First-principles data

Q: What does vdW-DF3-opt2 give for ScTiW in Imma (remark: doubtful: it includes the strain energy of another functional's geometry)?
A: The enthalpy of formation is 0.13 eV/atom.

Task: estimate the GGA-PBEsol result for KRbH2I4 in I422.
Answer: enthalpy of formation -0.92 eV/atom

Q: What does GGA-PBEsol give for CsRbAgSb in P2_1/m?
A: The enthalpy of formation is -0.37 eV/atom.

Q: What does rVV10 give for YCdNS in R-3m?
A: The enthalpy of formation is -0.83 eV/atom.

Q: What does HSE06 hybrid DFT give for ZrMo2C2 in Immm?
A: The enthalpy of formation is -0.43 eV/atom.

Task: estimate the HSE06 hybrid DFT result for KSe8 in I-4m2.
Answer: enthalpy of formation -0.08 eV/atom

Task: estimate the PET-MAD-S 1.6+D3(BJ) (machine-learned potential) result for Rb2SnCl4Br2 in I4/mmm.
Answer: enthalpy of formation -1.76 eV/atom

Task: estimate the DFT-LDA result for Y4AsBi3 in Cmmm.
Answer: enthalpy of formation -1.18 eV/atom

Task: estimate the optPBE-vdW result for ε-Fe2N-type tungsten hemicarbide.
Answer: enthalpy of formation -0.04 eV/atom
In experiments on W2C (hexagonal), the formation enthalpy is -26.4 kJ/mol (298 K).

Task: estimate the rVV10 result for Hf2SnSe6 in R-3.
Answer: enthalpy of formation -0.90 eV/atom

Task: estimate the r²SCAN+D4 result for CaMg2S3 in Immm.
Answer: enthalpy of formation -1.96 eV/atom

Q: What does DFT-LDA give for MgAc2O4 in I4/mmm?
A: The enthalpy of formation is -3.55 eV/atom.

Task: estimate the r2SCAN meta-GGA result for LaAu2Si2 in I4/mmm.
Answer: enthalpy of formation -0.59 eV/atom

Q: What does DFT-LDA give for HfTi2AlB in P4/mmm?
A: The enthalpy of formation is -0.36 eV/atom.

Task: estimate the GGA-PBEsol result for sodium acid fluoride (NaHF2) in Pnnm.
Answer: enthalpy of formation -2.28 eV/atom
When NaHF2 (R-3m) is measured, the formation enthalpy is -216.6 kcal/mol (298 K).

Task: estimate the r²SCAN-L result for PbSnS2 in Amm2 (remark: doubtful: it includes the strain energy of another functional's geometry).
Answer: enthalpy of formation -0.59 eV/atom